Calculated properties

Calculations on an isolated slab with 8 metal-atom layers built from bulk P21/c Hf0.5Zr0.5O2 in the (011) orientation (1 HF adsorbed on each side of the slab per 38 Å² cell, alternating Hf and Zr cation planes) with r2SCAN+rVV10 (remark: the same calculation in HSE06 missed its lab check; sensitive to the arrangement of H; the k-mesh can miss a band edge) yield a depth of the bulk valence band maximum below the higher of the two surface vacuum levels of 7.63 eV and an ionisation energy I from bulk Ev at the face with lower E_vac of 7.56 eV.